## monoclinic AuCu2In4 (space group C2/m)
PET-MAD-S 1.6 (machine-learned potential) results
formation energy: -0.1 eV per atom

## hexagonal Cd3Y3Au2Ag (space group P-62m)
DFT-LDA results
remark: doubtful: it includes the strain energy of another functional's geometry
formation energy: -0.6 eV per atom

## monoclinic Ta3Nb8 (space group C2/m)
HSE06 hybrid DFT results
remark: doubtful: it includes the strain energy of another functional's geometry
formation energy: 0.0 eV per atom

## Ir6Pt4NiPd (space group P-1)
HSE06 hybrid DFT results
formation energy: 0.1 eV per atom

## Sc2Zn3Al (space group P63/mmc)
DFT (PBEsol) results
formation energy: -0.4 eV per atom

## cubic Sn6SiO8 (space group F-43m)
DFT (PBEsol) results
formation energy: -1.6 eV per atom

## cubic NaLi3Ca4Tl4Sn4 (space group P-43m)
optB88-vdW results
remark: doubtful: it includes the strain energy of another functional's geometry
formation energy: -0.5 eV per atom

## monoclinic Ga5Al3As4Sb4 (space group Cm)
DFT (PBEsol) results
formation energy: -0.2 eV per atom

## 1T-Ta2CS2 (space group P-3m1), 2D form, layer number N = 1
rVV10 results
formation energy: -0.9 eV per atom

## tetragonal CaLa2Cu2O6 (space group I4/mmm)
HSE06 hybrid DFT results
remark: doubtful: it includes the strain energy of another functional's geometry
formation energy: -2.3 eV per atom

## orthorhombic MgP2 (space group Pna2_1)
vdW-DF-cx results
remark: doubtful: it includes the strain energy of another functional's geometry
formation energy: -0.3 eV per atom

## rhombohedral CaZnCdTeO6 (space group R3)
SevenNet-0 (machine-learned potential) results
formation energy: -1.6 eV per atom